First-principles data

1. AlInP2 in P-4m2, uniaxial strain ∥ [001]: +0.8%: DFT-PBE calculated band gap 1.60 eV [measured: Al0.5In0.5P (alloy, F-43m): smallest direct gap 2.61 eV (film, 6e+17 carriers per cm³, p-type cladding layer in laser structure, photoreflectance)]